Simulation summary

HSE12s gives the (101) surface of tetragonal YNbO4 (I41/a) (14.0 Å film) an ionization potential of 6.70 eV.
GGA-PBEsol gives the (100) facet of LaSe2 (lanthanum diselenide) (Immm, No. 71) (t_film = 8.6 Å) an ionization potential of 4.71 eV.
r2SCAN+rVV10 gives a sheet of YHBrI (P-3m1) (2 layers) an ionization potential of 6.50 eV.
r2SCAN meta-GGA predicts that a (010) film of Ba2InPbP (about 10 Å thick (on the ordered crystal's own axes)) has an ionization potential of 3.27 eV.
SG4 predicts that the (100) facet of LiCl2 (P-1, No. 2) (t_film = 14.0 Å) has an ionization potential of 6.87 eV.
r2SCAN+rVV10 gives the (11-20) facet of LaIrCoO6 (P312, No. 149) (t_film = 5.0 Å) an ionization potential of 6.34 eV.
HSE06+D3(BJ) gives an isolated sheet of HfSeTe (C2/m, No. 12) (2-layer slab) (remark: doubtful: this k-mesh is coarse for a metal) an ionization potential of 5.22 eV.
BLYP predicts that the (010) facet of BaLaAgS3 (P21/m, No. 11) (t_film = 6.4 Å) has an ionization potential of 3.76 eV.
GGA-PBEsol gives the (10-10) facet of Zn3Se2Te (P63mc, No. 186) (t_film = 7.1 Å) an ionization potential of 5.20 eV.
HISS predicts that the (100) facet of AcHO2 (P21, No. 4) (t_film = 17.0 Å) has an ionization potential of 5.79 eV.
HSE12 predicts that a sheet of Ti2TeSe6 (C2/m) (1 layer) has an ionization potential of 5.80 eV.
DFT-LDA gives the (110) facet of wolframite-type scandium orthoniobate (t_film = 7.3 Å) an ionization potential of 7.20 eV.